| compound | case | functional | remark | ¹⁷O quadrupolar coupling constant C_Q [MHz] | ∫(ρ↑ − ρ↓) dV over the atom's Voronoi cell [electrons] |
|---|---|---|---|---|---|
| monoclinic HfO2 | phosphorus substituting for hafnium, charge 0, spin 1/2, about C1 symmetry, nucleus: O with 3 Hf at 2.09 to 2.16 Å, 2.65 Å from the atom with the most spin | r2SCAN on HSE06 geometries | this charge is never the stable one | 0.81 | 0.044 |